Simulation summary

Compound, Symmetry, Case, Method, Result
chalcopyrite zinc silicon nitride, -, -, BEEF-vdW, cell volume per atom 10.6 Å3/atom
VMo₄, R3̄m, -, r²SCAN-L, calculated bandgap energy 0.00 eV
LaIr2Al3, P6/mmm, -, PBEsol, electron-phonon resistivity at 300 K 18.3 μΩ cm
Cd₂Sn₃O₈, C2/m, at 4.5 GPa, HSE06, cell volume per atom 13.1 Å3/atom